r2SCAN + T-matrix and Boltzmann transport gives Ir on Si's site in 3C-SiC (space group F-43m) (charge +1, no free-carrier scattering, 1e20 defects/cm³, 300 K, relaxation-time approximation) (remark: this method missed its lab check on dopants that give free carriers; the defect's scattering is probably a little low) a phonon frequency (below which 50% of the heat is carried) of 6.3 THz and a phonon mean free path (below which 50% of the heat is carried) of 90 nm.